Simulation summary

Within rev-vdW-DF2, the CH₃CH(CH₃)OH* → CH₃CH(CH₃)O* + H* step on an Ir(111) slab with 2.5 Me-amd per nm² already adsorbed (1.61 nm² cell, Me-amd: N,N'-dimethylacetamidinate) (remark: this method missed its lab check on clean surfaces' barriers; it binds differently on the clean surface; the clean surface's cell may differ in width) is found to have an energy of the transition state less that on the clean surface, both relative to the gas of 0.08 eV.
Within r²SCAN on r²SCAN+rVV10 geometries, an N atom (bonded to 2 C and W, and to Cu of the surface; one of 2 alike) of intact adsorbed W(NtBu)2(NMe2)2 on bare Cu(111) (coverage 0.67 per nm²) is found to have a Bader charge of N (ground state) of -1.21 e, a Bader charge of N (with the core hole, counting its charge) of -1.18 e and an adsorbate's gain of Bader electrons with the core hole (which overstates the charge transfer) of 0.62.
I-doped ZnTe (F-43m, 5.6×10²⁰ cm⁻³, 3.12% of Te sites substituted) (periodic array of neutral dopants, at the undoped r2SCAN+rVV10 lattice, no spin-orbit coupling) was studied in TASK on r²SCAN geometries (remark: the same calculation in HSE06 missed its lab check; the sampled k-points may miss some valleys), where its Fermi level above the valence band edge equals 3.099 eV, its rise of the absorption edge equals 0.514 eV, its optical effective mass of the electrons equals 0.279 m_e and its unscreened plasma energy equals 1.66 eV.
Sc on Mg's site next to Ti on Mg's site in MgO in Fm-3m (charge 0, spin 3/2, about C2v symmetry) was studied in DD-PBE0 on HSE06 geometries, where its net spin on all the Mg atoms equals 0.12 electrons, its net spin on all the O atoms equals 0.44 electrons, its net spin on all the Sc atoms equals 0.46 electrons and its net spin on all the Ti atoms equals 1.98 electrons.
Within ωB97M-V//ωB97X-D3(BJ), the gas-phase dissociation La(allyl)3 → La(allyl)2 + allyl (remark: not checked against measurements) is found to have a bond dissociation energy at 0 K of 3.10 eV.
P substituting for Si (PSi) in zircon (ZrSiO₄) (charge -2, spin 1/2, about C1 symmetry, nucleus: O with 1 Si at 1.66 Å and 2 Zr at 2.08 to 2.31 Å, 2.87 Å from the atom with the most spin) was studied in HSE06 (remark: this charge is never the stable one), where its isotropic ¹⁷O hyperfine coupling a equals -14.7 MHz, its axial ¹⁷O hyperfine coupling b (A∥ = a + 2b) equals -1.87 MHz, its net spin on the atom (in its Voronoi cell) equals 0.016 electrons, its net s spin on the atom (in its PAW sphere) equals 0.002 electrons and its net p spin on the atom (in its PAW sphere) equals 0.007 electrons.
Within DD-PBE0 on HSE06 geometries, the Li-Pt pair (Liᵢ–Pt_Si) in Si (charge 0, spin 1/2, about C1 symmetry, nucleus: Si with 4 Si at 2.34 to 2.36 Å, 3.81 Å from the atom with the most spin) (remark: the ground state is unsure) is found to have a net spin on the atom (in its Voronoi cell) of 0.031 electrons.
Within DD-r²SCAN, As substituting for O (AsO) in alpha-Al₂O₃ (net spin 1 μB at charge +4 and 0 μB at charge +3) (remark: it has rearranged away from the named sites; an unsure charge correction) is found to have a mass-weighted displacement ΔQ between the charge states (+4/+3) of 3.52 amu^½ Å and a largest displacement of an atom between the charge states (+4/+3) of 0.34 Å.
Within r²SCAN+rVV10 with HSE06 band edges, Be on Mo's site in 2H-MoTe2 in P63/mmc (in the growth that favours it most, with chemical potentials relative to the elements of -0.92 eV for Be and -0.92 eV for Mo) (remark: not checked against measurements) is found to have a formation energy with Fermi level at valence band top (charge +1) of 2.81 eV, a formation energy with Fermi level at valence band top (charge -1) of 3.68 eV, a formation energy with Fermi level at valence band top (charge -2) of 4.55 eV and a formation energy with Fermi level at valence band top (charge -3) of 5.78 eV.
Within r²SCAN on HSE06 geometries, the H-Ca pair (Hᵢ–Ca_Zr) in monoclinic ZrO₂ (charge 0, spin 1/2, about C1 symmetry, nucleus: Zr with 7 O at 2.09 to 2.17 Å, 2.09 Å from the atom with the most spin) (remark: this charge is never the stable one; the isotropic part lacks core polarization; in a test radical the isotropic part was over 25% off the all-electron value) is found to have an axial ⁹¹Zr hyperfine coupling b (A∥ = a + 2b) of -0.69 MHz.
Within optB88-vdW//rev-vdW-DF2, the reaction Ru(chd)* → Ru(cyclo[CH2CHCHCHCHCH])* + H* on Al/Ru-terminated RuAl(110) (chd: 1,3-cyclohexadiene) (remark: this method puts whole depositions too far uphill; an adsorbate's ring lies on the surface, and has nearly left its metal) is found to have a reaction energy (each species adsorbed separately) of -0.44 eV.
the gas-phase abstraction reaction of O atoms with Al(CH₃)₂Cl to give Al(CH₂)(CH₃)Cl and OH was studied in ωB97M-V//ωB97X-D3(BJ) (remark: this method missed its lab check on activation energies; the saddle lies below the separated products), where its activation enthalpy at 298 K (from separated reactants, triplet path) equals -100.8 kJ/mol.
A C atom (bonded to 3 H and N; one of 6 alike) of intact adsorbed Al(NMe2)3 on bare Mo(110) surface (coverage 0.89 per nm²) was studied in r²SCAN ΔSCF on r²SCAN+rVV10 geometries (remark: not checked against measurements), where its core-level C 1s binding-energy shift (relative to C bonded to 3 H and N in gaseous Al(NMe2)3, after adding the adsorbate-free surface's work function) equals -0.73 eV, its initial-state part of the C 1s shift (relative to C bonded to 3 H and N in gaseous Al(NMe2)3, after adding the adsorbate-free surface's work function) equals 1.61 eV and its final-state (screening) part of the C 1s shift (relative to C bonded to 3 H and N in gaseous Al(NMe2)3, after adding the adsorbate-free surface's work function) equals -2.34 eV.
Interstitial Pt in GaAl3P4 in P-43m (an ordered alloy) was studied in HSE06 (remark: a lower state may be missing; spin-orbit coupling matters here, and is left out; less sure for a partly filled d or f shell; a charge may not be stable; this method missed its lab check), where its transition level above valence band (+2/+1) equals 0.07 eV and its transition level below conduction band (+2/+1) equals 2.23 eV.
monolayer GaInTe₃ in the α-In₂Se₃ structure with atomic sequence Te–Ga–Te–In–Te from bottom to top (the polar form is the one with its fourfold metal below, in the reversed form with its fourfold metal above, on the polar form's lattice) was studied in LDA (remark: not checked against measurements; the reversed form is unstable), where its valence band maximum relative to the vacuum above equals -4.739 eV and its conduction band minimum relative to the vacuum above equals -4.538 eV.
Sb substituting for Hf (SbHf) in ZrHfO₄ in Pc (net spin 0 μB at charge -3 and 1 μB at charge -4, in a metastable form at charge -4) was studied in r2SCAN (remark: one charge is never the lowest (negative U); the same atoms are lower as another defect; one charge would lose its carrier to a band; from an extrapolated curve; such values missed their lab check), where its relaxation energy (charge -4, from the geometry of charge -3) equals 1.17 eV and its Huang Rhys factor (charge -4, from the geometry of charge -3) equals 41.
Within RPBE + harmonic transition-state theory on rescaled rev-vdW-DF2 geometries and vibrations, inward diffusion of N at the Si-terminated ZrSi2(021) surface (axes c < a < b, the most weakly bound atom of an adsorbed layer of 9.8 N atoms/nm² (6 per cell), with the others left on the surface, from its most stable site on the surface to that up to 2.58 Å deep) (remark: not checked against measurements; the layer reconstructs the surface, and other reconstructions may be lower) is found to have a log10 of the rate constant in s⁻¹ (200 °C) of 7.5, a log10 of the rate constant in s⁻¹ (300 °C) of 8.5 and a log10 of the rate constant in s⁻¹ (400 °C) of 9.1.
Within HSE06 on r²SCAN geometries, a Ga atom (bonded to 4 O at 1.84 to 1.88 Å) in non-crystalline In–Ga–Zn oxide with [In]:[Ga]:[Zn] = 2:1:3 (defect-free, quenched sample 6) (remark: such values missed their lab check; a learned potential made the glass) is found to have a quadrupole coupling C_Q of ⁷¹Ga of 9.0 MHz.
the elementary step SiHCl₃* → SiCl₃* + H* on the Si-terminated (101̄2) surface of NbSi₂ at a preadsorbed Si coverage of 13.7 nm⁻² (1.53 nm² cell) was studied in rev-vdW-DF2 (remark: the layer has a lower arrangement that the search missed; the surface itself rearranges), where its Si-H distance in the transition state (breaking bond) equals 1.66 Å, its magnitude of the transition state's imaginary frequency (rigid slab) equals 104 cm-1, its net Bader charge on the adsorbate in the transition state equals -0.43 e and its zero-point correction to the forward barrier equals -0.09 eV.
Within PBEsol on HSE06 geometries, the O-Si pair (Oᵢ–Si_C) in 4H-SiC in P6₃mc (4H polytype, charge -1, spin 1/2, on the hexagonal site of C, about Cs symmetry, nucleus: C with 4 Si at 1.86 to 1.91 Å, 4.25 Å from the atom with the most spin) (remark: this charge is never the stable one) is found to have an isotropic ¹³C hyperfine coupling a of 19.5 MHz, an axial ¹³C hyperfine coupling b (A∥ = a + 2b) of 1.75 MHz and a net spin on the atom (in its Voronoi cell) of 0.019 electrons.
Within LDA on r²SCAN+rVV10 geometries, a shorted capacitor of polar (Pca21) Hf0.5Zr0.5O2 (111) between Pt(111) electrodes (6 cation planes thick, ordered alloy, fcc Pt strained to fit the film, abrupt single-domain model, polarization counted from cubic fluorite, with 1 O added for each outermost cation at its top interface, polarized toward the top interface) (remark: not checked against measurements; an electrode reconstructed; an electrode reconstructed in the reference capacitor) is found to have a shift of the top interface's electron barrier from the stoichiometric interface's of 0.84 eV.
the reaction Rh(C2H4)2(Cp)* + O* → Rh(C2H4)2* + cyclo[CH(O)CHCHCHCH]* on Rh(111) precovered with 10.2 O per nm² (1.57 nm² cell) was studied in RPBE//rev-vdW-DF2 (remark: only an estimate, as no saddle converged; it binds differently on the clean surface; the clean surface's cell may differ in width; the clean surface's value is doubtful), where its energy of the transition state less that on the clean surface, both relative to the gas equals 1.36 eV.
the prereaction complex for gas-phase formation of Ti(OH)₂I₂ and HI from Ti(OH)I₃ and H₂O by protonolysis (singlet) was studied in ωB97X-D3(BJ), where its total Hirshfeld charge on the first reactant's atoms equals -0.17 e.
Within LAK ΔSCF on r²SCAN geometries, a Ga atom (neighbours O at 1.90, 1.98, 1.99, 2.03, 2.05 and 2.11 Å; nearest metal In at 3.04 Å; 2.22 Å from the defect) at interstitial H (charge +1; as a hydroxyl; nearest metals Ga at 2.2 Å, In at 2.6 Å, In at 3.0 Å, Ga at 3.1 Å and In at 3.2 Å) in amorphous In-Ga oxide (In:Ga = 3:1) (remark: not checked against measurements; a learned potential made the glass; without the cell's charged background, about 0.2 eV higher per unit of positive charge) is found to have a core-level Ga 2p binding-energy shift (relative to its element's mean in the defect-free film) of 0.15 eV.